Computed values

HISS gives InSe (C2/m, monoclinic) (remark: doubtful: the k-points may have missed a band edge, or a crossing of bands) a calculated E_gap of 2.17 eV. As measured, InSe (phase not stated) has a band gap of 1.25 eV. RPA@r2SCAN gives In₂Au₂Sn (P3m1, trigonal) a heat of formation of -0.02 eV/atom. r2SCAN gives Ti₃Se₄ (C2/m, monoclinic) (remark: doubtful) a magnetization M of 0.06 Bohr magnetons per atom. r2SCAN predicts that CrGeF₄ (C2/c, monoclinic) (pressurized to 3 GPa) has a magnetization M of 0.67 Bohr magnetons per atom. PET-MAD-S 1.6 (machine-learned potential) predicts that BiSbTe (Pnma, orthorhombic) has a mean atomic volume of 34.3 A^3/atom. r2SCAN gives TiRh (P4/mmm) (+3% uniaxial strain along [001]) (remark: doubtful: the average over energy may be far from the value at the Fermi level itself, and can even change the other way) a density of states N(E) averaged over approximately EF ± 0.2 eV of 1.128 states/eV per atom. HSE06 predicts that Al₃B₃N₃SbP₂ (P31m, trigonal) (+1.5% biaxial strain in (0001), no Poisson relaxation) has a threshold energy for strong absorption (10 per micrometer) of 3.299 eV, an optical reflectance for 589 nm light of 22.96 %, an optical constant n at 589 nm of 2.840, an Im(ñ) at 589 nm of 0.041, an optical constant n at 193 nm of 2.490 and an Im(ñ) at 193 nm of 1.647. HSEsol predicts that Y3Ru2In (P4/mmm) (+1% uniaxial strain along [100]) has a calculated E_gap of 0.00 eV. PET-OMat-S (machine-learned potential) gives Pb₃Ge₃Si₂ (R3m, rhombohedral) a mean atomic volume of 28.2 A^3/atom. r2SCAN+rVV10 gives SiSb₄S₇ (P3̄m1, trigonal) a theoretical density of 4.423 g/cm³, a mean nearest-neighbour distance of 2.668 angstrom, a cell parameter a of 3.850 angstrom, a c-axis length of 21.62 angstrom and an average distance from the S site to its first coordination shell of 2.743 angstrom. GLLB-SC predicts that HfZr2Se6 (P-31c) (+2% biaxial strain in the (0001) plane, other dimensions held) has a calculated minimum direct energy gap of 1.913 eV. PET-MAD-S 1.6 (machine-learned potential) predicts that BaAg₂ (Cmmm, orthorhombic) has a bulk modulus of 43 GPa.